Formula & Symmetry & System & Theory & Remark & Result \\
\hline
Ti3Mo13 & Amm2 & - & DFT (r2SCAN) & - & length of lattice vector a 6.301 Å; unit-cell edge length b 8.889 Å; c-axis length 8.925 Å \\
Co3N & P6322 & P substituting for N, 1 in 6 & hybrid DFT (HSE06) & doubtful: the cell isn't fully relaxed & ΔE$_{sub}$ -1.4 eV \\
ordered Zr$_{0.5}$Ti$_{0.5}$As & P$\bar{3}$m1 & - & SevenNet-l3i5 (machine-learned potential) & - & Voigt–Reuss–Hill shear modulus 46.52 GPa; Hill-averaged Young's modulus 122.0 GPa; stiffness matrix element C11 145.2 GPa; stiffness matrix element C12 75.11 GPa; stiffness matrix element C13 95.36 GPa; stiffness matrix element C33 153.6 GPa \\
Nb3Au & P4/mmm & (110) surface, 4.8 Å film & r²SCAN+SOC & doubtful: it includes the strain energy of another functional's geometry & γ$_{surf}$ 2.0 J m⁻² \\
HfTaNb$_2$S$_8$ & - & nitrogen replacing sulfur (next to 2 Nb and 1 Ta) in a sheet, 1 in 24 & DFT (r2SCAN) & - & DOS within ~0.4 eV of E$_F$ 0.300 states/eV per atom \\
ZrMoN2 & P-6m2 & - & hybrid DFT (HSE06) & - & DOS within ~0.4 eV of E$_F$ 0.293 states/eV per atom \\
TiWN2 & P3m1 & - & optB88-vdW & doubtful: it includes the strain energy of another functional's geometry & formation energy -1.0 eV per atom \\
Ga2Te5 & I4/m & Hg substituting for Ga, 1 in 16 & WC & doubtful: it includes the strain energy of another functional's geometry & ΔE$_{sub}$ 1.0 eV \\